Within r2SCAN meta-GGA, Mn₂Ru₃Ga₄(112̄0) surface (space group P3̄m1) is found to have a work function of 4.65 eV.

The (310) surface of ZrRh3B (space group Pm-3m) was studied in r2SCAN+rVV10, where its work function equals 4.53 eV.

Within r2SCAN meta-GGA, the (110) surface of RuRh4 (space group I4/m) is found to have a work function of 4.54 eV.

Within r2SCAN meta-GGA, Zr₆Sb₂N(010) surface (space group C2/m) is found to have a work function of 3.20 eV.